Computed values

At the r2SCAN level, WSn2 (space group P6222) shows an atomic volume of 19 A^3/atom.